Simulation summary

Compound; Space group; Case; Theory; Result
CaInAlSe4; No. 82; +2% biaxial strain parallel to (100); B3PW91; calculated minimum direct energy gap 3.603 eV
Al3S2; No. 166; -; r2SCAN meta-GGA; atomic volume 17.0 Å^3/atom